Calculated properties

r²SCAN predicts that Ca2Ni3AuGe4 (space group P-4m2, no. 115) has a D(E_F) of 0.47 per eV per atom.